Calculated properties

tetragonal Ta₃Nb₄N₇ (space group I4/mmm), 57% unlike-species pairs, I4/mmm ordering / PET-OMat-S (machine-learned potential) / volume 11.0 Å³ per atom